Zn(C2H5)2 on Mo(110) with 10.7 preadsorbed F atoms per nm², supercell area of 1.12 nm²; rev-vdW-DF2 (remark: this method missed its lab check on clean surfaces; the layer rearranges into a higher form than its reference, and a lower one may exist; an adsorbed state may be short-lived; it may split as it lands; the layer has a lower arrangement that the search missed); E_ads − E_ads(clean surface), positive if weaker: 0.26 eV
Ru(EtCp)2 adsorbed on Ru(0001) precovered with 7.5 NH per nm², supercell area of 1.59 nm²; RPBE//rev-vdW-DF2 (remark: the same calculation in rev-vdW-DF2 missed its lab check on clean surfaces; it binds differently on the clean surface); E_ads − E_ads(clean surface), positive if weaker: -0.15 eV
NH2NH/Rh(111) with 1.9 acac nm⁻² preadsorbed, 1.57 nm² cell, acac: acetylacetonate; RPBE//rev-vdW-DF2 (remark: the same calculation in rev-vdW-DF2 missed its lab check on clean surfaces; the clean surface's cell may differ in width); E_ads − E_ads(clean surface), positive if weaker: 0.12 eV